DFT results

With rev-vdW-DF2, we obtain for a 2-atom Ni cluster adsorbed on H-passivated Si(100)-2×1, one H bonded to every dimer atom (lowest-energy configuration found, surface reaction allowed) (remark: the same calculation in r2SCAN+rVV10 missed its lab check; an atom lies within the surface; it reacts with the surface, and a lower structure may well be missing) a −E<sub>form</sub> per atom of the adsorbed cluster, relative to isolated adatoms (positive = stable) of 0.01 eV and a per-atom energy with the bulk metal as zero of 0.64 eV. With r²SCAN+rVV10, we obtain for a 3-atom Mg cluster on bare TiN(111), ending in Ti (lowest form found, unreacted with the surface) (remark: this method missed its lab check; the slab's magnetism may be an artefact; a cluster changed between flat and heaped in this method; the heaped form may be barely stable, or a saddle) a −E<sub>form</sub> per atom of the adsorbed cluster, relative to isolated adatoms (positive = stable) of 0.06 eV, a per-atom energy with the bulk metal as zero of -0.43 eV and a per-atom atomisation energy of the adsorbed cluster into gas-phase atoms, leaving the clean slab of 2.25 eV. Calculations on a 2-atom Ni cluster on monolayer MoS2 (lowest form found, unreacted with the surface) with HSE06+D3(BJ)//r²SCAN+rVV10 (remark: the same calculation in r2SCAN+rVV10 missed its lab check; the program warned about an electronic state) yield a −E<sub>form</sub> per atom of the adsorbed cluster, relative to isolated adatoms (positive = stable) of 0.02 eV, a reaction energy for cluster(N) → cluster(N−1) + isolated adatom, all adsorbed of 0.04 eV and a per-atom atomisation energy of the adsorbed cluster into gas-phase atoms, leaving the clean slab of 2.44 eV. Calculations on Ir_6 supported on α-cristobalite SiO<sub>2</sub>(101) with Si-CH<sub>3</sub> groups at a coverage of 4.9 nm⁻² (lowest total energy among the structures sampled, no cluster-surface reaction) with PBEsol (remark: the same calculation in r2SCAN+rVV10 missed its lab check; rests on an intact structure that is metastable against reacting with the surface) yield a −E<sub>form</sub> per atom of the adsorbed cluster, relative to isolated adatoms (positive = stable) of 4.40 eV, a per-atom energy with the bulk metal as zero of 3.44 eV, a per-atom atomisation energy of the adsorbed cluster into gas-phase atoms, leaving the clean slab of 4.94 eV and a fragmentation energy into adsorbed clusters of 4 and 2 atoms of 5.24 eV.